{"compound": "AuRh3Y4", "space_group": "P4/mmm", "method": "r2SCAN", "unscreened plasma energy of free electrons [eV]": 5.33, "least unscreened plasma energy over polarisations [eV]": 5.12, "lowest plasmon [eV]": 11.32, "plasmonic quality −ε1/ε2 at 633 nm": 0.45, "sunlight absorbed by an opaque piece [%]": 39, "daylight through a 10 nm film [%]": 43}
{"compound": "Cs2RbAg2F7", "space_group": "I4/mmm", "method": "r2SCAN", "unscreened plasma energy of free electrons [eV]": 2.20, "least unscreened plasma energy over polarisations [eV]": 0.06, "lowest plasmon [eV]": 2.02, "width of clear window above plasmon [eV]": 7.20, "plasmonic quality −ε1/ε2 at 633 nm": 0.84, "sunlight absorbed by an opaque piece [%]": 54}
{"compound": "Ni3Sc2Si", "space_group": "P63/mmc", "method": "r2SCAN", "unscreened plasma energy of free electrons [eV]": 3.17, "least unscreened plasma energy over polarisations [eV]": 2.45, "lowest plasmon [eV]": 15.83, "plasmonic quality −ε1/ε2 at 633 nm": 0.02, "sunlight absorbed by an opaque piece [%]": 40, "daylight through a 10 nm film [%]": 21}
{"compound": "YbAuSi", "space_group": "Imm2", "method": "r2SCAN", "unscreened plasma energy of free electrons [eV]": 3.19, "least unscreened plasma energy over polarisations [eV]": 2.75, "lowest plasmon [eV]": 13.87, "sunlight absorbed by an opaque piece [%]": 49, "daylight through a 10 nm film [%]": 30, "width of hyperbolic range [eV]": 0.00}
{"compound": "GaTi4C2", "space_group": "Cmcm", "method": "r2SCAN", "unscreened plasma energy of free electrons [eV]": 3.38, "least unscreened plasma energy over polarisations [eV]": 2.65, "lowest plasmon [eV]": 18.85, "sunlight absorbed by an opaque piece [%]": 49, "daylight through a 10 nm film [%]": 24, "width of hyperbolic range [eV]": 0.00}
{"compound": "ZrS", "space_group": "P63/mmc", "method": "r2SCAN", "unscreened plasma energy of free electrons [eV]": 3.76, "lowest plasmon [eV]": 20.32, "plasmonic quality −ε1/ε2 at 633 nm": 0.14, "sunlight absorbed by an opaque piece [%]": 44, "daylight through a 10 nm film [%]": 27, "width of hyperbolic range [eV]": 0.00}
{"compound": "NbPdCu4", "space_group": "F-43m", "method": "r2SCAN", "unscreened plasma energy of free electrons [eV]": 3.78, "lowest plasmon [eV]": 9.18, "sunlight absorbed by an opaque piece [%]": 40, "daylight through a 10 nm film [%]": 20, "mean interband ε2 from 800 to 2500 nm": 47}
{"compound": "Pd2La", "space_group": "Cmcm", "method": "r2SCAN", "unscreened plasma energy of free electrons [eV]": 3.63, "least unscreened plasma energy over polarisations [eV]": 2.94, "lowest plasmon [eV]": 9.83, "sunlight absorbed by an opaque piece [%]": 48, "daylight through a 10 nm film [%]": 29, "width of hyperbolic range [eV]": 0.00}
{"compound": "BaPd2Ag3", "space_group": "P6/mmm", "method": "r2SCAN", "unscreened plasma energy of free electrons [eV]": 4.89, "least unscreened plasma energy over polarisations [eV]": 4.68, "lowest plasmon [eV]": 6.19, "plasmonic quality −ε1/ε2 at 633 nm": 0.46, "sunlight absorbed by an opaque piece [%]": 43, "daylight through a 10 nm film [%]": 43}
{"compound": "In3CuNi", "space_group": "Imma", "method": "r2SCAN", "unscreened plasma energy of free electrons [eV]": 5.00, "least unscreened plasma energy over polarisations [eV]": 3.84, "lowest plasmon [eV]": 12.31, "plasmonic quality −ε1/ε2 at 633 nm": 0.41, "sunlight absorbed by an opaque piece [%]": 34, "daylight through a 10 nm film [%]": 21}
{"compound": "GaCuPt3", "space_group": "C2/c", "method": "r2SCAN", "unscreened plasma energy of free electrons [eV]": 5.35, "least unscreened plasma energy over polarisations [eV]": 4.48, "plasmonic quality −ε1/ε2 at 633 nm": 0.45, "sunlight absorbed by an opaque piece [%]": 35, "daylight through a 10 nm film [%]": 28, "width of hyperbolic range [eV]": 0.00}
{"compound": "InMgSr", "space_group": "C2/m", "method": "r2SCAN", "unscreened plasma energy of free electrons [eV]": 3.39, "least unscreened plasma energy over polarisations [eV]": 2.67, "lowest plasmon [eV]": 10.51, "plasmonic quality −ε1/ε2 at 633 nm": 0.44, "sunlight absorbed by an opaque piece [%]": 40, "daylight through a 10 nm film [%]": 29}
{"compound": "C8H4CuN4NiS4", "space_group": "P42/mmc", "method": "r2SCAN+rVV10", "unscreened plasma energy of free electrons [eV]": 0.33, "lowest plasmon [eV]": 4.13, "interband onset [eV]": 1.09, "width of clear window above plasmon [eV]": 0.17, "sunlight absorbed by an opaque piece [%]": 83, "daylight through a 10 nm film [%]": 93}
{"compound": "MgSn", "space_group": "R-3m", "method": "r2SCAN", "unscreened plasma energy of free electrons [eV]": 7.76, "least unscreened plasma energy over polarisations [eV]": 2.78, "lowest plasmon [eV]": 12.88, "interband onset [eV]": 0.38, "sunlight absorbed by an opaque piece [%]": 30, "daylight through a 10 nm film [%]": 13}
{"compound": "GaPdZr2", "space_group": "P4/mmm", "method": "r2SCAN", "unscreened plasma energy of free electrons [eV]": 5.39, "least unscreened plasma energy over polarisations [eV]": 4.36, "lowest plasmon [eV]": 15.02, "plasmonic quality −ε1/ε2 at 633 nm": 0.66, "sunlight absorbed by an opaque piece [%]": 35, "daylight through a 10 nm film [%]": 37}
{"compound": "SrRh4Zn8", "space_group": "I4/mmm", "method": "r2SCAN", "unscreened plasma energy of free electrons [eV]": 5.09, "least unscreened plasma energy over polarisations [eV]": 3.56, "lowest plasmon [eV]": 12.99, "plasmonic quality −ε1/ε2 at 633 nm": 0.31, "sunlight absorbed by an opaque piece [%]": 38, "daylight through a 10 nm film [%]": 36}
{"compound": "In3PtNi2Y3", "space_group": "P-62m", "method": "r2SCAN", "unscreened plasma energy of free electrons [eV]": 3.78, "least unscreened plasma energy over polarisations [eV]": 3.11, "lowest plasmon [eV]": 12.63, "sunlight absorbed by an opaque piece [%]": 45, "daylight through a 10 nm film [%]": 23, "width of hyperbolic range [eV]": 0.00}
{"compound": "Rh3Fr2O4", "space_group": "Fmmm", "method": "r2SCAN", "unscreened plasma energy of free electrons [eV]": 2.77, "least unscreened plasma energy over polarisations [eV]": 0.03, "lowest plasmon [eV]": 2.33, "width of clear window above plasmon [eV]": 0.90, "sunlight absorbed by an opaque piece [%]": 64, "daylight through a 10 nm film [%]": 88}
{"compound": "Y8Si3Te4Se", "space_group": "R-3m", "method": "r2SCAN+rVV10", "unscreened plasma energy of free electrons [eV]": 3.27, "least unscreened plasma energy over polarisations [eV]": 2.91, "lowest plasmon [eV]": 0.91, "width of clear window above plasmon [eV]": 0.00, "sunlight absorbed by an opaque piece [%]": 62, "daylight through a 10 nm film [%]": 43}
{"compound": "LaFe2Ni3", "space_group": "P6/mmm", "method": "r2SCAN", "unscreened plasma energy of free electrons [eV]": 3.67, "least unscreened plasma energy over polarisations [eV]": 3.20, "lowest plasmon [eV]": 8.32, "plasmonic quality −ε1/ε2 at 633 nm": 0.11, "sunlight absorbed by an opaque piece [%]": 38, "daylight through a 10 nm film [%]": 19}
{"compound": "LaSnSi", "space_group": "Cmcm", "method": "r2SCAN", "unscreened plasma energy of free electrons [eV]": 4.06, "least unscreened plasma energy over polarisations [eV]": 1.70, "lowest plasmon [eV]": 13.15, "plasmonic quality −ε1/ε2 at 633 nm": 0.10, "sunlight absorbed by an opaque piece [%]": 45, "daylight through a 10 nm film [%]": 29}
{"compound": "IrNi3Y3", "space_group": "Cmcm", "method": "r2SCAN", "unscreened plasma energy of free electrons [eV]": 2.53, "least unscreened plasma energy over polarisations [eV]": 1.87, "lowest plasmon [eV]": 12.97, "plasmonic quality −ε1/ε2 at 633 nm": 0.06, "sunlight absorbed by an opaque piece [%]": 40, "daylight through a 10 nm film [%]": 21}
{"compound": "Mg3Ni8Sn", "space_group": "R3m", "method": "r2SCAN", "unscreened plasma energy of free electrons [eV]": 3.92, "lowest plasmon [eV]": 13.37, "plasmonic quality −ε1/ε2 at 633 nm": 0.68, "sunlight absorbed by an opaque piece [%]": 33, "daylight through a 10 nm film [%]": 30, "width of hyperbolic range [eV]": 0.00}
{"compound": "Sr2CaSi6", "space_group": "P6/mmm", "method": "r2SCAN", "unscreened plasma energy of free electrons [eV]": 5.71, "least unscreened plasma energy over polarisations [eV]": 3.30, "lowest plasmon [eV]": 2.52, "width of clear window above plasmon [eV]": 0.00, "plasmonic quality −ε1/ε2 at 633 nm": 2.1, "sunlight absorbed by an opaque piece [%]": 36}
{"compound": "Sn2Ni9Ti", "space_group": "P4/mmm", "method": "r2SCAN", "unscreened plasma energy of free electrons [eV]": 2.26, "least unscreened plasma energy over polarisations [eV]": 2.08, "lowest plasmon [eV]": 15.88, "plasmonic quality −ε1/ε2 at 633 nm": 0.33, "sunlight absorbed by an opaque piece [%]": 35, "daylight through a 10 nm film [%]": 20}
{"compound": "Rh2KSbP", "space_group": "I4mm", "method": "r2SCAN", "unscreened plasma energy of free electrons [eV]": 3.21, "least unscreened plasma energy over polarisations [eV]": 1.11, "lowest plasmon [eV]": 6.13, "sunlight absorbed by an opaque piece [%]": 59, "daylight through a 10 nm film [%]": 30, "width of hyperbolic range [eV]": 0.04}
{"compound": "Hf4SiC2Sb", "space_group": "P-6m2", "method": "r2SCAN", "unscreened plasma energy of free electrons [eV]": 4.90, "least unscreened plasma energy over polarisations [eV]": 3.51, "lowest plasmon [eV]": 19.73, "plasmonic quality −ε1/ε2 at 633 nm": 0.05, "sunlight absorbed by an opaque piece [%]": 43, "daylight through a 10 nm film [%]": 28}
{"compound": "YLaTe2", "space_group": "R3m", "method": "r2SCAN+rVV10", "unscreened plasma energy of free electrons [eV]": 2.05, "least unscreened plasma energy over polarisations [eV]": 1.65, "lowest plasmon [eV]": 14.14, "plasmonic quality −ε1/ε2 at 633 nm": 0.19, "sunlight absorbed by an opaque piece [%]": 55, "daylight through a 10 nm film [%]": 73}
{"compound": "La2Au3Zn2", "space_group": "Cmcm", "method": "r2SCAN", "unscreened plasma energy of free electrons [eV]": 3.31, "least unscreened plasma energy over polarisations [eV]": 2.19, "lowest plasmon [eV]": 12.26, "plasmonic quality −ε1/ε2 at 633 nm": 0.49, "sunlight absorbed by an opaque piece [%]": 35, "daylight through a 10 nm film [%]": 32}
{"compound": "Ti4Sb2AsP", "space_group": "P-3m1", "method": "r2SCAN", "unscreened plasma energy of free electrons [eV]": 2.14, "least unscreened plasma energy over polarisations [eV]": 1.79, "lowest plasmon [eV]": 18.67, "sunlight absorbed by an opaque piece [%]": 48, "daylight through a 10 nm film [%]": 27, "width of hyperbolic range [eV]": 0.00}
{"compound": "C16 Zr2Ni", "space_group": "I4/mcm", "method": "r2SCAN", "unscreened plasma energy of free electrons [eV]": 3.05, "least unscreened plasma energy over polarisations [eV]": 2.67, "lowest plasmon [eV]": 16.88, "plasmonic quality −ε1/ε2 at 633 nm": 0.48, "sunlight absorbed by an opaque piece [%]": 34, "daylight through a 10 nm film [%]": 22}
{"compound": "Zn5Ir", "space_group": "Cmmm", "method": "r2SCAN", "unscreened plasma energy of free electrons [eV]": 6.40, "least unscreened plasma energy over polarisations [eV]": 5.73, "lowest plasmon [eV]": 15.07, "plasmonic quality −ε1/ε2 at 633 nm": 0.21, "sunlight absorbed by an opaque piece [%]": 34, "daylight through a 10 nm film [%]": 25}